Computed values

formula  case  functional  result
Ga:ZrO2 in the antipolar Pbca phase, 6.25 cation% Ga, with compensating V_O on 1.56% of O sites  clamped to the polar phase's (111) plane at +3% biaxial strain, in its own lowest orientation, one quasi-random Zr30Ga2O63 cell  r2SCAN+rVV10  mean Bader net atomic charge on gallium 1.99 e; mean Bader net atomic charge on zirconium 2.69 e; mean Bader net atomic charge on oxygen -1.34 e
layered hexagonal GaN co-doped with 8.33 cat% Mg and 4.17 cat% Ta, held flat  stress-free, one quasi-random Ga42Mg4Ta2N48 cell  r2SCAN+rVV10  mean Bader net atomic charge on gallium 1.70 e; mean Bader net atomic charge on magnesium 1.71 e; mean Bader net atomic charge on tantalum 2.55 e; mean Bader net atomic charge on nitrogen -1.74 e